According to PBEsol, Mg3Cu2Zn2P4 (space group P-3m1) (-0.8% uniaxial strain parallel to [11-20]) has a density of states within about 0.4 eV of the Fermi level of 0.077 states/eV per atom, an energy relative to the unstrained cell of 0.464 meV/atom and a uniaxial stress, positive in tension of -1.056 GPa.
At the PBEsol level, NaCa3Ta4N8 (space group R-3m) (-0.75% uniaxial strain parallel to [11-20]) shows a density of states within about 0.4 eV of the Fermi level of 0.281 states/eV per atom, an energy relative to the unstrained cell of 0.855 meV/atom and a uniaxial stress, positive in tension of -2.962 GPa.
According to LDA, LiZrPdAl (space group P42/mmc) has a density of states within about 0.4 eV of the Fermi level of 0.482 states/eV per atom.
According to PBEsol, Y3InN2 (space group P63/mmc) (under 12 GPa) has a density of states within about 0.4 eV of the Fermi level of 0.418 states/eV per atom.
According to PBEsol, VNiSi (space group Pnma) has a density of states within about 0.4 eV of the Fermi level of 0.798 states/eV per atom.
According to BLYP, SrLaVO4 (space group Cmmm) has a density of states within about 0.4 eV of the Fermi level of 0.300 states/eV per atom, a spin polarisation near the Fermi level of 85.86 % and a largest spin moment on one atom of 1.672 μB.
At the rVV10 level, NbMoWReSe8 (space group Pmm2) (under biaxial strain of -0.75% in the (010) plane) shows a density of states within about 0.4 eV of the Fermi level of 0.477 states/eV per atom, an energy relative to the unstrained cell of 1.358 meV/atom and a mean in-plane stress, positive in tension of -1.288 GPa.
At the AM05 level, Ni8AuInSn2 (space group P3m1) (at 16 GPa) shows a density of states within about 0.4 eV of the Fermi level of 0.795 states/eV per atom.
According to r2SCAN, Cr3WB4 (space group Pc) (under biaxial strain of +2.4% in the (001) plane) has a density of states within about 0.4 eV of the Fermi level of 0.570 states/eV per atom, an energy relative to the unstrained cell of 20.37 meV/atom and a mean in-plane stress, positive in tension of 14.81 GPa.
According to HSE06, La2Co2SiGeP2 (space group P21/m) (spins ferromagnetic) has a density of states within about 0.4 eV of the Fermi level of 0.266 states/eV per atom, a spin polarisation near the Fermi level of 31.98 % and a largest spin moment on one atom of 1.836 μB.
According to PBEsol, La2MnPt3As4 (space group P-4m2) (no spin) has a density of states within about 0.4 eV of the Fermi level of 0.655 states/eV per atom and an energy relative to the ferromagnetic start of 454.6 meV per Mn atom.
According to HSE06, Co5Ti6 (space group Immm) has a density of states within about 0.4 eV of the Fermi level of 0.707 states/eV per atom.
According to N12, AgCu3Se2 (space group C2/m) has a density of states within about 0.4 eV of the Fermi level of 0.116 states/eV per atom.
According to rev-vdW-DF2, Mg4Ta2Ni3Pd3 (space group P4/mmm) has a density of states within about 0.4 eV of the Fermi level of 0.544 states/eV per atom.
According to r2SCAN+D3(BJ), Pt5Se6Te4 (space group P-3m1) (+1.5% uniaxial strain parallel to [1-100]) has a density of states within about 0.4 eV of the Fermi level of 0.332 states/eV per atom, an energy relative to the unstrained cell of 1.835 meV/atom and a uniaxial stress, positive in tension of 1.800 GPa.
According to PBEsol, NbTa3Co7Cu (space group P3m1) has a density of states within about 0.4 eV of the Fermi level of 1.346 states/eV per atom, a spin polarisation near the Fermi level of -7.93 % and a largest spin moment on one atom of 0.764 μB.